## polar Pca2₁ phase of HfO₂ with 18.8 cat.% Ce, zero external stress, single Hf₂₆Ce₆O₆₄ SQS cell, concerted ferroelectric switching by O migration across the cation layers via Pbcm
HSE06 on r2SCAN+rVV10 geometries results
remark: not checked against measurements
energy barrier for polarization reversal: 176.0 meV per formula unit

## Nb₂N (space group P-31m), nickel-on-niobium substitution
r2SCAN meta-GGA results
remark: not checked against measurements
solution energy of Ni relative to bulk Ni and bulk Nb: 2.44 eV

## interstitial Ga in a-C:H (36 at.% H), charge 0 e, most stable site in each amorphous cell, cell-averaged
r2SCAN meta-GGA results
remark: the glass is a bond-switching model; charge or spin leaves the guest in some cells
net atomic charge of Ga from Bader analysis: 1.19 e
total magnetization: 1 μ_B

## Y₂O₃(111) (bixbyite, Ia-3, fluorinated surface, 3.1 F/nm²), reaction Y* + 3 F* + SiCl4(g) → Y vacancy + YF2Cl(g) + SiFCl3(g) at a top Y atom (originally bonded to 3 O and 3 F), 1.94 nm² supercell
ωB97M-V//r2SCAN+rVV10 results
remark: r2SCAN+rVV10 missed its lab check on which materials etch
overall reaction energy per removed atom: 8.48 eV

## β-Si₃N₄ (space group P6₃/m), germanium-on-silicon substitution complexed with hydrogen in an interstitial position, defect charge +1, C1 point symmetry
RPBE at r2SCAN's lattice results
d(H–N) at the defect: 1.082 Å
H...N separation between the hydrogen of the defect and the closest acceptor it points towards: 1.617 Å

## an isolated pair of neutral H and Mg atoms, lowest electronic state found, positive if the Mg end is positive
scalar-relativistic r2SCAN results
dipole moment function μ(R) at R = 0.25 Å: -0.37 D
dipole moment function μ(R) at R = 0.3 Å: -0.40 D
dipole moment function μ(R) at R = 0.35 Å: -0.41 D
dipole moment function μ(R) at R = 0.4 Å: -0.42 D
dipole moment function μ(R) at R = 0.45 Å: -0.43 D
dipole moment function μ(R) at R = 0.5 Å: -0.45 D

## C2H2 adsorbed on Ru(10-15)
RPBE//rev-vdW-DF2 results
remark: the same calculation in rev-vdW-DF2 missed its lab check
ΔE_ads (negative for stable adsorption): -2.45 eV
formation energy relative to CH₄(g) and H₂(g): 2.09 eV

## rearranged fluorinated monoclinic ZrO₂(-111) with surface F, after 2-for-1 replacement of oxygen by fluorine (3.0 O replaced per nm²), 1.33 nm² supercell
r2SCAN+rVV10 results
remark: a rebuilt layer, which a real surface needn't reach
mean q_Bader(Zr) before modification, lifted surface Zr bonded to 3 added F atoms: 2.78 e
⟨q_Bader⟩ after modification, lifted surface Zr bonded to 3 added F: 2.88 e
mean length of the intact back bonds to F before the modification (lifted surface Zr bonded to 3 F of the added atoms): 2.151 Å
mean length of the intact back bonds to F after the modification (lifted surface Zr bonded to 3 F of the added atoms): 2.118 Å

## slab model of the tetragonal HfO₂ (112) surface (P42/nmc, free-standing, 8 cation layers), reference cell for hkl: 3.6 × 3.6 × 5.2 Å, adsorbate loading per face: 1 NH₃ per 36 Å²
r2SCAN on r2SCAN+rVV10 geometries results
remark: not checked against measurements; it may have no barrier to the lower form; only metastable
surface energy σ (mean of both faces, relative to the crystal and free NH3 at 0 K): 1.01 J/m^2
ΔE vs. bulk m-phase (P21/c) and free NH₃ at 0 K: 434.8 meV per cation
adsorption energy per NH₃ relative to the bare film (negative if favorable): -1.864 eV

## reduced-density amorphous InGaZnO₄ (ρ = 5.24 g cm⁻³), O atom (neighbours Ga at 1.82 Å (which has 3 O), Zn at 1.89 Å (4 O), Zn at 1.94 Å (4 O); 2.87 Å from the defect) at interstitial H (charge -1; as H on metal; nearest metals Ga at 1.6 Å, Zn at 3.1 Å, Zn at 3.2 Å, Ga at 3.2 Å and Zn at 3.3 Å)
r2SCAN meta-GGA results
remark: such values missed their lab check; a learned potential made the glass; usually not the lowest form at this charge
C_Q (e²qQ/h) of ¹⁷O: 4.32 MHz
η (EFG): 0.25

## clean TiN(100) surface, reaction [C5H9O2]* + Ru(EtCp)2 → EtCp* + [C5H9O2]Ru(EtCp)* (Ru(EtCp)2 = bis(ethylcyclopentadienyl)ruthenium) at a full inhibitor layer of pivalic acid (bound by tBuCOOH → C5H9O2* + ½ H2; 3.9 per nm²), 1.78 nm² periodic slab, gas held at 10 Pa
transition-state theory on r2SCAN+rVV10 results
remark: not checked against measurements; from a constrained structure, not a true saddle; its electronic state is in doubt; the final products' energy is unknown; the reference layer relaxed to a lower form; with estimated vibrations
common logarithm of the net per-site reaction rate in s⁻¹ at 150 °C, competition from other reactions ignored: -115.7
common logarithm of the net per-site reaction rate in s⁻¹ at 250 °C, competition from other reactions ignored: -93.8
common logarithm of the net per-site reaction rate in s⁻¹ at 350 °C, competition from other reactions ignored: -78.8

## wz-Al₀.₇₅Sc₀.₂₅N with a cation-site Y concentration of 16.7%, (0001) film, in-plane biaxial strain -1%, a single quasi-random Al₂₈Sc₁₂Y₈N₄₈ configuration, best (lowest) unconstrained path found for reversing P in 48 f.u.
DFT-LDA results
remark: not checked against measurements
energy barrier for polarization reversal: 57.2 meV per formula unit

## gas-phase reaction [ZnMe(SH)]2 → 2 ZnMe(SH)
a collision-limit estimate on CCSD(T)//PBE0-D3(BJ) results
remark: not checked against measurements
log10 of an upper bound on the high-pressure rate constant in s⁻¹ at 200 °C: 9.9
log10 of an upper bound on the high-pressure rate constant in s⁻¹ at 300 °C: 11.4
log10 of an upper bound on the high-pressure rate constant in s⁻¹ at 400 °C: 12.4

## bare Mo(110), bis(ethylcyclopentadienyl)ruthenium adsorbed on a full inhibitor layer of ethanol (bound by EtOH → C2H5O* + ½ H2; 5.9 per nm²), 1.54 nm² cell
transition-state theory on rev-vdW-DF2//r2SCAN+rVV10 results
remark: not checked against measurements; with estimated vibrations
log10 of the molecular desorption rate constant in s⁻¹ at 150 °C: 12.6

## gaseous Rh(hfac)(CO)⁻, anion of: carbonyl(hexafluoroacetylacetonato)rhodium
ωB97M-V//ωB97X-D3(BJ) results
spin degeneracy of the electronic ground state: 2

## indium zinc oxide (amorphous, 1 In per 3 Zn), O atom (bonded to 1 In and 3 Zn at 1.96 to 2.32 Å), non-defective cell, melt-quench realization 3
r2SCAN with semicore states results
remark: such values missed their lab check; a learned potential made the glass
C_Q (e²qQ/h) of ¹⁷O: -2.50 MHz

## CH3C(CH)N adsorbed on Co/Si-terminated CoSi(100)
rev-vdW-DF2 results
net Bader charge of the adsorbate: -1.89 e
work function shift on adsorption at 1 adsorbate per 1.17 nm²: -0.53 eV
harmonic ν_max of the adsorbate: 3041 cm^-1

## pre-reaction complex in the gas-phase reaction of HfI₄ with Si(OH)(OSiH₃)₃ to give Hf(OSi(OSiH₃)₃)I3 and HI, singlet; second reactant: a molecular model of a lone silanol; surface modeled: silica
ωB97X-D3(BJ) results
distance between the Hf and I atoms whose bond is broken in the reaction: 2.77 Å
Hf-I Mayer bond order (bond broken by the reaction): 1.04
distance between the H and O atoms whose bond is broken in the reaction: 0.97 Å
H-O Mayer bond order (bond broken by the reaction): 0.88
Hf–O separation for the bond created by the reaction: 2.34 Å
Mayer bond order of the Hf–O bond formed in the reaction: 0.35

## bulk Cu crystal (space group Fm-3m), etch reaction Cu(s) + HCl(g) + PEt3(g) → CuCl(PEt3)(g) + 0.5 H2(g)
rev-vdW-DF2//r2SCAN+rVV10 results
remark: only r2SCAN+rVV10 has a lab check's verdict
overall reaction energy per removed atom: -0.39 eV

## reaction Co(iPr-amd)2* → Co(iPr-amd)* + iPr-amd* on Co(0001), iPr-amd: N,N'-diisopropylacetamidinate
harmonic transition-state theory on r2SCAN+rVV10//rev-vdW-DF2 results
remark: the same calculation in rev-vdW-DF2 missed its lab check on barriers; may be bound too weakly, as this method favours another spin; DFT didn't follow the whole path
base-10 logarithm of the forward reaction rate constant in s⁻¹ at 200 °C: 7.4
base-10 logarithm of the forward reaction rate constant in s⁻¹ at 300 °C: 8.3
base-10 logarithm of the forward reaction rate constant in s⁻¹ at 400 °C: 8.9
log₁₀(k_−1/s⁻¹), reverse step, per site with θ = 1 for each reacting adsorbate, T = 300 °C: 2.7
log₁₀ of the surface reaction probability per collision from the gas phase at 300 °C: 0.0

## NH₂/Ir(211), supercell area of 1.09 nm²
RPBE//rev-vdW-DF2 results
ΔEf per adsorbate at 0.9 nm^-2 vs. NH₃(g) and H₂(g), mean: -0.83 eV
ΔEf per adsorbate at 3.7 nm^-2 vs. NH₃(g) and H₂(g), mean: -0.56 eV
ΔEf per adsorbate at 5.5 nm^-2 vs. NH₃(g) and H₂(g), mean: -0.33 eV
ΔEf per adsorbate at 7.3 nm^-2 vs. NH₃(g) and H₂(g), mean: -0.07 eV
ΔEf per adsorbate at 9.1 nm^-2 vs. NH₃(g) and H₂(g), mean: 0.08 eV
ΔEf per adsorbate at 11.0 nm^-2 vs. NH₃(g) and H₂(g), mean: 0.21 eV

## α-cristobalite SiO₂(101) with 4.9 Q³ silanols/nm², O atom (in CHCl2HfO2; bonded to C and Hf; one of 2 alike) of the adsorbed product of the step O-HfCl3* + HCOOH → O-HfCl2(O2CH)* + HCl (earlier: HfCl4 binds at O-H and loses Cl as HCl), surface concentration Γ = 0.61 nm⁻²
r2SCAN+rVV10 results
remark: the product may have lower forms
length of the O–C bond: 1.25 Å
length of the O–Hf bond: 2.27 Å
height above the topmost non-hydrogen atom of the adsorbate-free surface: 2.6 Å

## the reaction AlH2I* → AlHI* + H* on Al/Co-terminated CoAl(110)
rev-vdW-DF2 results
remark: this method puts whole depositions too far uphill
reaction energy E_rxn, non-interacting separate adsorbates: -0.21 eV

## an O vacancy near the interface of orthorhombic Hf0.5Zr0.5O2(100) on amorphous SiO2, 5.7 Å into the orthorhombic Hf0.5Zr0.5O2 from interface 2, at a site bonded to 2 Hf + 1 Zr
r2SCAN meta-GGA results
remark: one site in one model; a metastable level in HSE06; a nearby site is lower; a lower state of another sort isn't counted; the same calculation in HSE06 missed its lab check
ε(+1/0) − E_VBM (orthorhombic Hf₀.₅Zr₀.₅O₂): 3.25 eV

## tetragonal (P42/nmc) phase of Hf₀.₅Zr₀.₅O₂ doped with Mg on 3.12% of cation sites, with 1.56% of the O sites vacant for charge compensation, εxx = εyy = 0% referred to the polar phase's (111) plane, this phase's own lowest-energy orientation, one SQS realization, Zr₁₆Hf₁₅MgO₆₃
DFT-LDA results
remark: not checked against measurements
theoretical VBM–CBM gap (counting any defect levels): 4.08 eV

## wurtzite GaN alloyed with Ca and Ti at 12.5% and 12.5% of the cation sites, respectively, σ = 0, single SQS configuration, Ga₃₆Ca₆Ti₆N₄₈
HSE06 on r2SCAN+rVV10 geometries results
remark: this method missed its lab check
theoretical VBM–CBM gap (counting any defect levels): 2.53 eV

## zb-AlN:Ca,V with Ca on 4.17% and V on 2.08% of cation sites, σ = 0, single SQS configuration, Al₄₅Ca₂VN₄₈
HSE06 on r2SCAN+rVV10 geometries results
remark: not checked against measurements
valence-band maximum relative to that of the wurtzite phase, aligned at the anions: 0.57 eV
CBM offset from the wurtzite phase with alignment at the anions: -0.08 eV

## CN-covered Si-terminated Mo₃Si(110), supercell area of 1.35 nm²
RPBE//rev-vdW-DF2 results
remark: not checked against measurements
adsorbate formation energy, averaged over all adsorbates at 0.7/nm², with respect to CH₄(g), NH₃(g) and H₂(g): 3.09 eV
adsorbate formation energy, averaged over all adsorbates at 5.9/nm², with respect to CH₄(g), NH₃(g) and H₂(g): 2.92 eV

## V_O near the a-HfO₂/a-In₃GaZn₂O₈ interface, 1.2 Å from interface 1 on the amorphous In₃GaZn₂O₈ side
r2SCAN meta-GGA results
remark: one site in one model; one charge is only metastable; the glass itself may hold the carrier; the defect moves or rebonds away from this site; a lower structure may be missing; the same calculation in HSE06 missed its lab check
defect level (+2/+1) above EV of a-In₃GaZn₂O₈: 2.05 eV
defect level (+2/0) above EV of a-In₃GaZn₂O₈: 1.43 eV

## nonpolar orthorhombic Pbcn polymorph of HfO₂ at an Al cation fraction of 6.25% and a compensating O-vacancy site fraction of 1.56%, σ = 0, single SQS configuration, Hf₃₀Al₂O₆₃
GGA-PBEsol results
remark: not checked against measurements
ΔE vs. Pca2_1: 51.7 meV per formula unit

## electron-impact ion-pair formation from gas-phase TiCl₄(AsH₃) producing TiCl₄⁻ and AsH₃⁺
B2GP-PLYP-D3(BJ)//ωB97X-D3(BJ) results
remark: not checked against measurements
Eth (thermochemical, 0 K): 7.17 eV

## third intermediate in the aqueous cleavage of the Si-N bond of Si(NH2)3-NHSiH3 (a cluster model of silicon nitride) by H2SO4, 3 further explicit waters, etchant at 1 mol/L, its parts already together, associative path; at this point: adduct
B3LYP-D4/C-PCM results
length of the Si–N bond to the leaving group: 1.711 Å
silicon–oxygen distance in the new bond: 1.636 Å
bond angle between the newly attached and departing groups: 126 deg